Task: estimate the r2SCAN with semicore states result for an O atom (bonded to 2 In and 2 Zn at 1.98 to 2.23 Å) in In-Zn-O in the amorphous phase (In:Zn at. ratio 1:1) (pristine, quenched model 5) (remark: such values missed their lab check; a learned potential made the glass).
Answer: ¹⁷O NMR quadrupolar coupling parameter C_Q -2.22 MHz

Q: What does HSE06 on r2SCAN geometries give for an O atom (bonded to 4 In; 3.69 Å from the defect) at interstitial H (charge -1; as H on metal; nearest metals In at 1.8 Å, In at 2.0 Å, In at 2.9 Å, In at 3.1 Å and In at 3.1 Å) in am-In2O3 (remark: such values missed their lab check; a learned potential made the glass; usually not the lowest form at this charge; includes a lasting rearrangement of the glass)?
A: The ¹⁷O NMR quadrupolar coupling parameter C_Q is 1.56 MHz.

Task: estimate the HSE06 on r2SCAN geometries result for an O atom (bonded to 1 In and 2 Ga; 3.13 Å from the defect) at interstitial H (charge +1; as a hydroxyl; nearest metals Ga at 2.4 Å, Ga at 2.5 Å, Ga at 2.6 Å, Ga at 2.8 Å and Ga at 3.1 Å) in In-Ga-O in the amorphous phase (In:Ga at. ratio 1:5) (remark: such values missed their lab check; a learned potential made the glass; includes a lasting rearrangement of the glass).
Answer: ¹⁷O NMR quadrupolar coupling parameter C_Q 6.77 MHz

Task: estimate the HSE06 on r2SCAN geometries result for an O atom (bonded to 3 In and 1 Ga; 2.78 Å from the defect) at interstitial H (charge -1; as a hydroxyl; nearest metals Ga at 2.4 Å, In at 2.5 Å, In at 2.7 Å, In at 2.7 Å and In at 2.8 Å) in amorphous In-Ga oxide (In:Ga = 2:1) (remark: such values missed their lab check; a learned potential made the glass; metals trap two of the electrons, and in HSE06 such forms are almost never as stable as charge +1; the sign means little, as η is near 1).
Answer: ¹⁷O NMR quadrupolar coupling parameter C_Q -2.31 MHz

Task: estimate the HSE06 on r2SCAN geometries result for an O atom (bonded to 2 In and 1 Zn; 3.43 Å from the defect) at an O vacancy (charge +2; the missing O was bonded to 4 Zn; nearest metals Zn at 2.5 Å, Zn at 2.6 Å, Zn at 2.6 Å, Zn at 2.9 Å and Zn at 3.0 Å) in amorphous oxide with a metal composition of In:Ga:Zn = 5:1:6 (remark: such values missed their lab check; a learned potential made the glass).
Answer: ¹⁷O NMR quadrupolar coupling parameter C_Q 4.78 MHz

Q: What does LAK on r2SCAN geometries give for an O atom (bonded to 4 In at 2.08 to 2.61 Å) in In-Zn-O in the amorphous phase (In:Zn at. ratio 5:1) (pristine, quenched model 4) (remark: such values missed their lab check; a learned potential made the glass)?
A: The ¹⁷O NMR quadrupolar coupling parameter C_Q is 3.37 MHz.

Task: estimate the HSE06 on r2SCAN geometries result for an O atom (bonded to 1 Ga and 2 Zn; 3.62 Å from the defect) at interstitial H (charge -1; as H on metal; nearest metals Zn at 1.7 Å, Zn at 1.8 Å, Zn at 2.3 Å, Zn at 2.4 Å and Zn at 2.7 Å) in amorphous Ga-Zn oxide (Ga:Zn = 1:1) (remark: such values missed their lab check; a learned potential made the glass; usually not the lowest form at this charge; includes a lasting rearrangement of the glass).
Answer: ¹⁷O NMR quadrupolar coupling parameter C_Q 4.95 MHz

Task: estimate the r2SCAN with semicore states result for an O atom (bonded to 2 In and 1 Zn at 1.98 to 2.11 Å) in amorphous oxide with a metal composition of In:Ga:Zn = 2:3:1 (pristine, quenched model 8) (remark: such values missed their lab check; a learned potential made the glass; the sign means little, as η is near 1).
Answer: ¹⁷O NMR quadrupolar coupling parameter C_Q 5.13 MHz

Q: What does DFT-r2SCAN give for an O atom (bonded to 3 Ga; 3.27 Å from the defect) at an O vacancy holding two H (charge +2; as one H on metal and a hydroxyl; the missing O was bonded to 2 Ga and 2 Zn; nearest metals Ga at 1.9 Å, Zn at 1.9 Å, Ga at 2.4 Å, Zn at 2.5 Å and Zn at 3.3 Å) in amorphous Ga-Zn oxide (Ga:Zn = 2:1) (remark: such values missed their lab check; a learned potential made the glass)?
A: The ¹⁷O NMR quadrupolar coupling parameter C_Q is 4.92 MHz and the η (EFG) is 0.24.

Q: What does LAK on r2SCAN geometries give for an O atom (bonded to 2 Ga and 2 Zn at 1.84 to 2.11 Å) in Ga-Zn-O in the amorphous phase (Ga:Zn at. ratio 5:1) (pristine, quenched model 8) (remark: such values missed their lab check; a learned potential made the glass)?
A: The ¹⁷O NMR quadrupolar coupling parameter C_Q is 2.37 MHz.

Task: estimate the HSE06 on r2SCAN geometries result for an O atom (bonded to 1 Ga and 3 Zn; 2.93 Å from the defect) at interstitial H (charge -1; as a hydroxyl; nearest metals Zn at 2.3 Å, Zn at 2.3 Å, Zn at 2.4 Å, Zn at 2.4 Å and Zn at 2.5 Å) in Ga-Zn-O in the amorphous phase (Ga:Zn at. ratio 1:5) (remark: such values missed their lab check; a learned potential made the glass; it may ionize in a larger cell; metals trap two of the electrons, and in HSE06 such forms are almost never as stable as charge +1; includes a lasting rearrangement of the glass).
Answer: ¹⁷O NMR quadrupolar coupling parameter C_Q 2.79 MHz

Task: estimate the DFT-r2SCAN result for an O atom (bonded to 3 Zn; to 1 Ga and 3 Zn without the defect; 2.64 Å from the defect) at interstitial H (charge -1; as a hydroxyl; nearest metals Zn at 2.4 Å, Ga at 2.4 Å, In at 2.6 Å, In at 2.8 Å and Zn at 3.0 Å) in amorphous In-Ga-Zn oxide (In:Ga:Zn = 2:1:3) (remark: such values missed their lab check; a learned potential made the glass; metals trap two of the electrons, and in HSE06 such forms are almost never as stable as charge +1).
Answer: ¹⁷O NMR quadrupolar coupling parameter C_Q 5.86 MHz and η (EFG) 0.12

Q: What does r2SCAN with semicore states give for an O atom (bonded to 3 In and 1 Ga at 1.92 to 2.49 Å) in In-Ga-O in the amorphous phase (In:Ga at. ratio 1:1) (pristine, quenched model 6) (remark: such values missed their lab check; a learned potential made the glass; the sign means little, as η is near 1)?
A: The ¹⁷O NMR quadrupolar coupling parameter C_Q is 2.59 MHz.

Q: What does HSE06 on r2SCAN geometries give for an O atom (neighbours Ga at 1.92 Å (which has 4 O), Zn at 1.95 Å (4 O), Ga at 2.00 Å (5 O), Ga at 2.01 Å (4 O); 2.87 Å from the defect) at an O vacancy (charge 0; the missing O was bonded to 2 Ga; nearest metals Ga at 1.7 Å, Ga at 1.7 Å, Zn at 2.7 Å, Ga at 2.9 Å and Zn at 3.1 Å) in amorphous In-Ga-Zn oxide (In:Ga:Zn = 1:4:1) (remark: such values missed their lab check; a learned potential made the glass)?
A: The ¹⁷O NMR quadrupolar coupling parameter C_Q is -2.05 MHz and the η (EFG) is 0.26.

Task: estimate the DFT-r2SCAN result for an O atom (bonded to 2 In and 1 Ga; 2.73 Å from the defect) at an O vacancy (charge +2; the missing O was bonded to 4 In; nearest metals In at 2.0 Å, In at 2.3 Å, In at 2.5 Å, In at 2.6 Å and In at 3.1 Å) in amorphous In-Ga-Zn oxide (In:Ga:Zn = 4:1:1) (remark: such values missed their lab check; a learned potential made the glass; includes a lasting rearrangement of the glass).
Answer: ¹⁷O NMR quadrupolar coupling parameter C_Q 2.95 MHz and η (EFG) 0.41

Q: What does LAK on r2SCAN geometries give for an O atom (bonded to 2 In and 1 Ga at 1.83 to 2.20 Å) in amorphous In-Ga-Zn oxide (In:Ga:Zn = 3:2:1) (defect-free, quenched sample 8) (remark: such values missed their lab check; a learned potential made the glass)?
A: The ¹⁷O NMR quadrupolar coupling parameter C_Q is 4.18 MHz.

Q: What does LAK on r2SCAN geometries give for an O atom (bonded to 1 In and 3 Zn; 3.00 Å from the defect) at an O vacancy holding one H (charge -1; as H on metal; the missing O was bonded to 2 In and 2 Zn; nearest metals In at 2.0 Å, Zn at 2.0 Å, In at 2.1 Å, Zn at 2.3 Å and Ga at 3.4 Å) in amorphous oxide with a metal composition of In:Ga:Zn = 2:1:2 (remark: such values missed their lab check; a learned potential made the glass; it may ionize in a larger cell; metals trap two of the electrons, and in HSE06 such forms are almost never as stable as charge +1)?
A: The ¹⁷O NMR quadrupolar coupling parameter C_Q is 1.28 MHz.

Task: estimate the LAK on r2SCAN geometries result for an O atom (bonded to 4 Zn at 1.86 to 1.97 Å) in In-Zn-O in the amorphous phase (In:Zn at. ratio 1:5) (pristine, quenched model 6) (remark: such values missed their lab check; a learned potential made the glass).
Answer: ¹⁷O NMR quadrupolar coupling parameter C_Q -1.93 MHz

Task: estimate the HSE06 on r2SCAN geometries result for an O atom (bonded to 2 Ga and 1 Zn; 2.97 Å from the defect) at interstitial H (charge -1; as a hydroxyl; nearest metals Ga at 2.4 Å, Ga at 2.7 Å, Ga at 2.7 Å, Zn at 2.7 Å and Zn at 2.7 Å) in amorphous oxide with a metal composition of In:Ga:Zn = 1:3:2 (remark: such values missed their lab check; a learned potential made the glass; metals trap two of the electrons, and in HSE06 such forms are almost never as stable as charge +1; includes a lasting rearrangement of the glass).
Answer: ¹⁷O NMR quadrupolar coupling parameter C_Q 5.58 MHz

Q: What does LAK on r2SCAN geometries give for an O atom (bonded to 2 In and 2 Zn at 1.96 to 2.25 Å) in amorphous In-Zn oxide (In:Zn = 1:2) (defect-free, quenched sample 5) (remark: such values missed their lab check; a learned potential made the glass)?
A: The ¹⁷O NMR quadrupolar coupling parameter C_Q is -3.39 MHz.

Task: estimate the HSE06 on r2SCAN geometries result for an O atom (bonded to 2 In and 2 Zn; 3.83 Å from the defect) at an O vacancy (charge +2; the missing O was bonded to 1 In, 1 Ga and 2 Zn; nearest metals Zn at 2.1 Å, Zn at 2.3 Å, Ga at 2.3 Å, In at 2.6 Å and Ga at 2.9 Å) in amorphous oxide with a metal composition of In:Ga:Zn = 1:1:4 (remark: such values missed their lab check; a learned potential made the glass).
Answer: ¹⁷O NMR quadrupolar coupling parameter C_Q -2.25 MHz

Task: estimate the DFT-r2SCAN result for an O atom (bonded to 1 Ga and 2 Zn; 3.47 Å from the defect) at an O vacancy (charge +2; the missing O was bonded to 1 Ga and 3 Zn; nearest metals Zn at 2.5 Å, Zn at 2.7 Å, Zn at 2.8 Å, Zn at 2.9 Å and Ga at 3.0 Å) in Ga-Zn-O in the amorphous phase (Ga:Zn at. ratio 1:2) (remark: such values missed their lab check; a learned potential made the glass; includes a lasting rearrangement of the glass).
Answer: ¹⁷O NMR quadrupolar coupling parameter C_Q 4.94 MHz and η (EFG) 0.35

Task: estimate the r2SCAN with semicore states result for an O atom (bonded to 2 Ga and 1 Zn at 1.82 to 1.97 Å) in amorphous oxide with a metal composition of In:Ga:Zn = 1:2:1 (pristine, quenched model 5) (remark: such values missed their lab check; a learned potential made the glass; the sign means little, as η is near 1).
Answer: ¹⁷O NMR quadrupolar coupling parameter C_Q -5.39 MHz

Task: estimate the LAK on r2SCAN geometries result for an O atom (bonded to 3 Ga; 3.76 Å from the defect) at interstitial H (charge -1; as a hydroxyl; nearest metals In at 2.5 Å, In at 2.5 Å, Ga at 2.5 Å, Ga at 2.6 Å and In at 2.6 Å) in amorphous In-Ga oxide (In:Ga = 1:2) (remark: such values missed their lab check; a learned potential made the glass; metals trap two of the electrons, and in HSE06 such forms are almost never as stable as charge +1).
Answer: ¹⁷O NMR quadrupolar coupling parameter C_Q 3.95 MHz